Calculated properties

compound & symmetry & method & remark & atomic volume [Å^3/atom] \\
\hline
BiOsBa2O6 & R-3 & vdW-DF2 & not the ground state & 16.9 \\